DFT results

Compound & Space group & Case & Method & Remark & Result \\
\hline
NbVI6 & P-31m & neutral V interstitial, 24-atom cell & r2SCAN+rVV10 & - & total spin magnetic moment of the cell 13 μB; largest atomic spin magnetic moment 2.827 μB \\
BiSe$_2$Ti & No. 187 & $\mathrm{Ti_{Bi}}^{0}$ center, 36-site supercell & DFT-HSE06 & doubtful & total spin magnetic moment of the cell 10.88 μB \\